DFT results

| Formula | Symmetry | System | Functional | Remark | Result |
|---|---|---|---|---|---|
| cubic RuSi | Pm-3m | freestanding NW (wire axis ∥ [100], D = 0.57 nm), 6 atoms per repeat, as Ru3Si3, 300 K, current along the wire | PBEsol on rescaled r2SCAN geometries | not checked against measurements | ballistic conductance at E − EF = -0.2 eV 1.35 G₀; ballistic conductance at E − EF = -0.1 eV 1.49 G₀; ballistic conductance at E − EF = +0.1 eV 3.13 G₀; ballistic conductance at E − EF = +0.2 eV 4.42 G₀ |
| clean Co(0001) surface | - | isopropoxodimethylaluminium adsorbed, 0.84 nm² cell, gas at 10 Pa | transition-state theory on rev-vdW-DF2//r2SCAN+rVV10 | this method missed its lab check on desorption | common logarithm of the fraction of sites occupied by the intact molecule at equilibrium at 250 °C, disregarding reactions -0.2 |
| t-ZrO₂ (space group P42/nmc) co-doped with 6.25% Al and 3.12% Si on cation sites plus 1.56% compensating V_O per O site | - | stress-free, one quasi-random Zr29Al2SiO63 cell | r2SCAN+rVV10 | not checked against measurements; the tetragonal cell is distorted, and is tetragonal only on average | smallest pseudocubic lattice constant 5.067 Å; second-longest pseudocubic lattice parameter 5.070 Å; longest edge of the pseudocubic cell 5.175 Å |
| HCHO* dissociation to HCO* + H* on the CoSi(100) surface exposing both Co and Si | - | - | harmonic transition-state theory on rev-vdW-DF2 | this method missed its lab check on barriers | log10 k_fwd (s⁻¹) at 200 °C 9.5; log10 k_fwd (s⁻¹) at 300 °C 10.1; log10 k_fwd (s⁻¹) at 400 °C 10.6; common logarithm of the rate constant of the back reaction in s⁻¹ per site, at 300 °C and unit coverages 10.6; base-10 logarithm of the reactive sticking coefficient at 300 °C 0.0 |
| aqueous deprotonation reaction [VO(H₃SiO₄)(OH)(H₂O)₃]⁺ → [VO(H₃SiO₄)(OH)₂] + H⁺ + 2 H₂O | - | ligand, in any protonation state: silicate | ωB97M-V/C-PCM//B3LYP-D4 with no outer waters and a literature proton hydration energy | the same calculation in ωB97M-V/SMD missed its lab check | acid dissociation constant (pKa) at 25 °C -11.7 |
| elementary step O₂* → 2O* on the Pt(111) surface | - | - | RPBE//rev-vdW-DF2 | - | forward barrier Ea,fwd, referenced to the adsorbed reactant 0.35 eV; transition-state energy relative to the gas-phase reactant 0.33 eV |
| gas-phase reaction [Al(iPr)3]2 → 2 Al(iPr)3 | - | - | ωB97M-V//PBE0-D3(BJ) | - | ΔH_diss(298 K) 94.5 kJ mol⁻¹; ΔG_rxn at 298 K and 1 bar 13 kJ mol⁻¹; ΔG_rxn at 500 K and 1 bar -38 kJ mol⁻¹; ΔG_rxn at 700 K and 1 bar -86 kJ mol⁻¹ |
| clean Ru(0001) surface | - | surface Ru atom (bonded to 9 Ru, and to Ta of the adsorbate; level with the adsorbate-free surface's top heavy atom) beside the adsorbed product of the step TaCl5 → TaCl4* + Cl*, coverage 0.99 per nm² | r2SCAN on r2SCAN+rVV10 geometries | the product may have lower forms | ground-state q_Bader(Ru) -0.33 e; Bader charge of Ru with the core hole (hole charge included) -0.59 e |